{"compound": "zinc-blende boron phosphide", "system": "shear strain of +3% between the [110] and [001] directions", "method": "PBEsol+D3(BJ)", "lowest optical phonon at the zone centre (negative if imaginary) [cm⁻¹]": 813.5}
{"compound": "orthorhombic ScPtNiZn", "space_group": "F222", "method": "PBEsol+DMFT", "calculated band gap [eV]": 0.00}
{"compound": "orthorhombic Cs3Rb3ZnHg2Te3", "space_group": "Imm2", "method": "r²SCAN", "calculated band gap [eV]": 2.15}
{"compound": "monoclinic MgCdZnS3", "space_group": "Cm", "method": "PBEsol", "hole mass (harmonic mean over directions) [m_e]": 0.460, "shear modulus (Hill average) [GPa]": 21.82, "Young's modulus (Hill average) [GPa]": 58.87, "Poisson's ratio (Hill average)": 0.349, "longitudinal speed of sound in a polycrystal [km/s]": 5.008}
{"compound": "tetragonal MgCd2HgTe4", "space_group": "I-42m", "method": "PBEsol", "formation energy [eV/atom]": -0.43}
{"compound": "cubic Fr2KLaI6", "space_group": "Fm-3m", "method": "PET-MAD-S 1.6+D3(BJ) (machine-learned potential)", "formation energy [eV/atom]": -1.96}
{"compound": "trigonal ScAgSe2", "space_group": "P-3m1", "method": "PBEsol", "formation energy [eV/atom]": -1.10}
{"compound": "trigonal Ni2Cu2Ge", "space_group": "P-3m1", "method": "r²SCAN", "formation energy [eV/atom]": 0.04}
{"compound": "Kr", "space_group": "Pm-3n", "system": "at 1.5 GPa", "method": "HSE06+D3", "volume [Å³/atom]": 41.2}
{"compound": "TiMoGe", "space_group": "Pmm2", "method": "SevenNet-0 (machine-learned potential)", "lowest optical phonon at the zone centre (negative if imaginary) [cm⁻¹]": 64.13}
{"compound": "orthorhombic RhGeO4", "space_group": "Cmmm", "method": "r²SCAN", "remark": "without LO-TO splitting", "highest zone-center phonon [cm-1]": 818}
{"compound": "HfAgGa", "space_group": "P-6m2", "method": "SCAN+rVV10", "density of states within about 0.4 eV of the Fermi level [states/eV per atom]": 0.487}
{"compound": "hexagonal Mo2Se3Te", "space_group": "P-6m2", "method": "rVV10", "volume [Å³/atom]": 22.6}
{"compound": "Sr2GaSi3", "space_group": "Pmm2", "method": "PET-OMAD-S (machine-learned potential)", "lowest optical phonon at the zone centre (negative if imaginary) [cm⁻¹]": -28.07}
{"compound": "BeZnTe2", "space_group": "P3m1", "system": "-1.5% biaxial strain in the (0001) plane", "method": "r²SCAN", "calculated smallest direct gap [eV]": 2.392}
{"compound": "orthorhombic CaLaRu4P4", "space_group": "Cmmm", "method": "r²SCAN", "density [g/cm³]": 6.800, "mean distance to the nearest neighbour [Å]": 2.496, "lattice constant a [Å]": 5.702, "lattice constant b [Å]": 10.63, "lattice constant c [Å]": 5.699, "mean distance from Ca to its 16 nearest neighbours [Å]": 3.280}